Calculated properties

Formula	Space group	Method	Result
Fe2ThSi2	I4/mmm, No. 139	r²SCAN	400–700 nm absorption cross section per volume of a sphere in water in the small-particle limit 15 μm²/μm³; 700–1350 nm absorption cross section per volume of a sphere in water in the small-particle limit 5.2 μm²/μm³
Mg4La5Sr	P4/mmm, No. 123	r²SCAN	dNN(La–Mg) 3.42 Å; NN Sr–Sr separation 4.00 Å
ScPdSn	P-62m	r²SCAN	electronic DOS at the Fermi energy 0.59 per eV per atom
URb2Se3	C2/m, No. 12	HSE	calculated lowest direct bandgap 2.41 eV